Formula & Space group & Case & experiment & Functional & Remark & Result \\
\hline
Zn5TeSe4 & I-4m2 & - & - & r2SCAN meta-GGA & - & E_form -0.78 eV/atom \\
Ag3NaO2 & Ibam & - & - & HSE06 hybrid DFT & - & magnetic moment per atom 0.00 μ_B/atom \\
BiS2 & C2/m & - & - & r²SCAN+rVV10 & - & static relative permittivity 52.9 \\
Al4CS4 & I-4 & - & - & r2SCAN meta-GGA & - & E_form -1.07 eV/atom \\
BiCl & C2/m & - & - & PBE+D3 & - & V/N 30.9 Å3/atom \\
TiSr2GeO6 & Fm-3m & - & - & r²SCANh & - & V/N 11.3 Å3/atom \\
InMgN & P4/nmm & - & - & r²SCAN+rVV10 & - & spectral width of the hyperbolic region 1.77 eV; chroma in the L*a*b* color space 18; L* value 71; CIE a* 11; CIELAB yellow-blue coordinate b* 14; minimum plasma energy over polarizations 1.08 eV \\
PdTl2Cl4 & P4/mmm & - & - & r2SCAN meta-GGA & - & E_form -1.00 eV/atom \\
Li2MoF5 & C2/m & - & - & r²SCAN+U & - & V/N 12.3 Å3/atom \\
BeNb2BP & P-6m2 & - & - & r2SCAN meta-GGA & - & E_form -0.84 eV/atom \\
CsPO2Se & P-1 & - & - & HSE06 hybrid DFT & - & calculated E_g^dir 4.67 eV \\
TaHg3ClF5 & Cm & - & - & r²SCAN+rVV10 & - & density 8.18 g/cm³; formation energy with respect to competing phases 43 meV per atom; cohesive energy (E_coh) 3.83 eV/atom; D(E_F) 0.07 per eV per atom \\
BaAlGeH & P3m1 & - & - & HSE06 hybrid DFT & - & calculated E_g^dir 1.64 eV \\
GaCuTe2 & P-42c & - & GaCuTe2 (phase not stated): band gap = 1.23 eV (298 K, direct) & HSE06 hybrid DFT & - & calculated E_g 0.71 eV \\
RbHTe & P4/nmm & - & - & r²SCAN+rVV10 & - & density 3.83 g/cm³; cohesive energy (E_coh) 2.50 eV/atom \\
Ni5LaH6 & P3m1 & - & - & r2SCAN meta-GGA & the magnetic order is undecided & magnetic moment per atom 0.08 μ_B/atom \\
CaAgSb & Pnma & - & - & r²SCAN with spin-orbit coupling & - & E_inv (r2SCAN, negative for inverted bands) 0.73 eV \\
Sn2CuPd & P-3m1 & - & - & r2SCAN meta-GGA & - & modulus of rigidity (G) 35.4 GPa; modulus of elasticity 95.4 GPa \\
SnReAs & C2/m & - & - & r²SCAN+rVV10 & - & E_form 0.01 eV/atom \\
WBeN2 & P63mc & temperature: 300 & - & Boltzmann equation in r²SCAN & - & isotropic average of the lattice thermal conductivity at 300 K at the r2SCAN level 43.5 W m⁻¹ K⁻¹; r2SCAN BTE mode-averaged phonon linewidth normalized by frequency at 300 K 1.2 %; coherence fraction κ_C/(κ_P + κ_C) at 300 K from r2SCAN BTE calculations 0.0 % \\
ZnCa2P2 & Pmmn & - & - & r2SCAN meta-GGA & - & calculated E_g 0.78 eV \\
MgCsP & P4/nmm & - & - & r²SCAN+rVV10 & - & V/N 28.4 Å3/atom \\
TcSi & Pm-3m & - & - & DFT (PBE) & - & V/N 13.1 Å3/atom \\
C54 TiSi2 & Fddd & wavelength: 633, thickness: 10 & - & PBEsol, for the best-conducting or the mean polarisation & above a zero of ε1 at 1.02 eV that is too damped to count & ħω_p of the lowest plasmon (most conductive polarisation or polarisation average) 18.90 eV \\
LiMgAg2 & Fm-3m & - & - & r2SCAN meta-GGA & - & phonon-limited resistivity at 300 K along the most conductive direction (r2SCAN) 6.00 μΩ cm; ratio of the largest to the smallest principal resistivity calculated with r2SCAN 1; Ziman resistivity ρ_e-ph at T = 77 K (r²SCAN) 1.17 μΩ cm; phonon-limited temperature coefficient of resistivity α (r2SCAN, 300 K) 0.36 % per K; Drude relaxation time at 300 K (r2SCAN) 11.9 fs; intraband plasma energy at the r2SCAN level 8.30 eV \\
Pt2Pa3P3 & R3m & - & - & r2SCAN meta-GGA & - & V/N 19.9 Å3/atom \\
TlTaSe2 & P-6m2 & - & - & r2SCAN meta-GGA & - & magnetic moment per atom 0.00 μ_B/atom \\
CrOBr & Pmmn & - & - & r²SCAN+rVV10 & the magnetic order is undecided & magnetic moment per atom 1.00 μ_B/atom \\
LuSI & Pmmn & - & - & r²SCAN, averaged at 300 K & - & average hole effective mass 0.56 m_0 \\
Be4MgS5 & C2 & - & - & r2SCAN meta-GGA & - & V/N 15.9 Å3/atom \\
NdPt2O4 & P42/mmc & - & - & r²SCAN+rVV10 & - & E_form -1.73 eV/atom \\
Pt3CdO6 & Cmmm & - & - & HSE06 hybrid DFT & - & calculated E_g 1.21 eV \\